DFT results

TiMn4Al [F-43m] (-1.5% biaxial strain parallel to (111)) was studied in DFT-r2SCAN, where its volume per atom equals 11.9 Å³ per atom.
Within MACE-MPA-0 (machine-learned potential), DyHgPb [F-43m] (remark: without LO-TO splitting) is found to have an ω_max(Γ) of 101 1/cm.
Within PET-MAD-S 1.6 (machine-learned potential), Sc2AuGa3 [P3m1] (+3.6% shear strain between [0001] and [11-20]) is found to have a strain energy per atom of 4.688 meV per atom and a shearing stress (τ) of 2.256 GPa.
Mg4La2PtZn [Amm2] was studied in DFT-PBEsol, where its calculated band gap equals 0.00 eV.
V4CrMn [P4/mmm] (+1.2% biaxial strain in the (100) plane) was studied in DFT-PBEsol, where its calculated band gap equals 0.00 eV.
Cr3Zn [Cmmm] was studied in DFT-r2SCAN, where its ρ equals 7.763 g/cm^3, its mean NN distance equals 2.444 Å, its cell parameter a equals 2.895 Å, its b lattice parameter equals 3.973 Å, its lattice parameter c equals 8.232 Å and its mean bond length between the Zn site and its 14 nearest neighbours equals 2.694 Å.
YHfTaO6 [P-31c] was studied in DFT-PBEsol, where its elastic stiffness coefficient c33 equals 170.4 GPa, its elastic stiffness coefficient c44 equals 80.23 GPa, its VRH Poisson's ratio equals 0.296, its polycrystalline P-wave velocity equals 5.818 km s⁻¹, its shear sound speed (polycrystalline) equals 3.133 km s⁻¹ and its Debye temperature Θ_D from the average sound velocity equals 443.1 K.
Ca8BiPTe4Br2 [C222] was studied in GLLB-SC, where its calculated E_g (direct) equals 2.066 eV.
Within DFT-HSE06, Lu4AlSiNO8 [P21/c] is found to have a volume per atom of 12.9 Å³ per atom.
Pb2Mg2SSe3 [P4mm] (+1.5% biaxial strain parallel to (110)) was studied in SG4, where its volume per atom equals 24.5 Å³ per atom.
Within DFT-PBEsol, LiScRhSb [F-43m] (remark: without LO-TO splitting) is found to have an ω_max(Γ) of 379 1/cm.
As measured, As2SSe2 (amorphous) at ambient pressure has a refractive index of 2.7 (at 1550 nm). Within HSE06+D3(BJ), As2SSe2 [C2/m] (at a pressure of 1 GPa) is found to have a reflectance at 589 nm of 47.02 %, a real part of the complex refractive index at 589 nm of 4.930, an extinction coefficient κ (λ = 589 nm) of 1.435, a real part of the complex refractive index at 193 nm of 1.224 and an extinction coefficient κ (λ = 193 nm) of 2.132.